Calculated properties

r2SCAN predicts that the point defect Y$_\text{Sn}$ (site 1 of 2) in FeSn$_{2}$ [Fmmm] (substituted fraction x = 1/24) has an energy of substitution of -1.21 eV.